First-principles data

According to DFT-HSE06, In₃GaN₃As in Pm, #6 has a near-Fermi-level density of states (DOS, window half-width ≈ 0.4 eV) of 0.055 states/eV per atom.